Calculated properties

[r²SCAN+rVV10] H/Ge(111) at a coverage of one H on every top-layer Ge atom, etch step (*Ge)GeHCl2 + HF(g) → *GeH + GeHCl2F(g) (HF breaking the last Ge-Ge back bond), lateral cell size: 1.25 nm²: Ge-F distance at the transition state (a bond that the reaction forms) = 2.00 Å, Ge-H distance at the transition state (a bond that the reaction forms) = 1.79 Å, fluorine–hydrogen separation in the transition state for the bond that breaks = 1.26 Å, scissile Ge–Ge bond length in the transition-state geometry = 2.82 Å, TS imaginary frequency (lower bound) = 1016 cm⁻¹